DFT results

| crystal | space group | case | theory | γ_surf [J/m²] |
|---|---|---|---|---|
| HgIn4Te3 | Pmn2_1 | (010) surface plane, In2Te2 termination above Te | r2SCAN+rVV10 | 0.31 |
| TaTe4 | P4/ncc | (100) surface, ending in 2 Te over Te | r2SCAN+rVV10 | 0.35 |
| K4Fe2O5 | P2_1/c | (100) surface plane, K termination above O | r2SCAN+U | 0.40 |
| Ti6Ga2O | Fm-3m | (111) surface plane, half a layer of O termination above Ti3Ga | DFT-r2SCAN | 1.89 |
| Y4IrTe2Se | P2/m | (100) surface, ending in half a plane of TeSe over Y | r2SCAN+rVV10 | 1.01 |
| BaCr2As2 | I4/mmm | (103) surface plane, Cr termination above As | DFT-r2SCAN | 0.74 |
| CsMnI3 | P6_3/mmc | (11-20) surface plane, half a layer of CsMnI termination above 2 I | r2SCAN+U+rVV10 | 0.29 |
| Nd2US5 | Pnma | (001) surface plane, S termination above 3 S | DFT-r2SCAN | 0.52 |
| Ba3LaInO6 | R-3c | (12-32) surface plane, half a layer of La2O2 termination above O, Ba and 2 O | DFT-r2SCAN | 0.88 |
| SmRh2B2C | I4/mmm | (112) surface, ending in B over SmRh2C | DFT-r2SCAN | 1.71 |
| Dy2Mo3Si4 | P21/c | (010) surface, ending in DyMo over Si | DFT-r2SCAN | 2.15 |
| Ba2BiSbO6 | C2/m | (001) surface plane, half a layer of Bi termination above O | DFT-r2SCAN | 0.78 |